DFT results

According to DFT (LDA), a substitutional Cd impurity at the Al site in InAl2 in No. 164 (1 out of 18) (remark: doubtful: it includes the strain energy of another functional's geometry) has a substitution energy E_sub of 0.06 eV.
According to DFT-PBEsol, the (11-20) surface of Co3Ag in P-6m2 (5.2 Å film) has an average nearest-neighbor distance of 2.387 Å, a slab thickness between the outermost nuclei of 4.412 Å and a shortest interatomic distance d_min of 2.304 Å.
According to DFT-HSE06, Al8GaB15P24 in No. 156 has a calculated widest band gap in the vicinity of the Fermi level of 0.879 eV and a calculated electronic gap between occupied and empty levels of 0.879 eV.
According to DFT-r2SCAN, ordered Mg0.25Cd0.25Hg0.5Se in No. 2 has an effective mass of electrons of 0.29 m₀.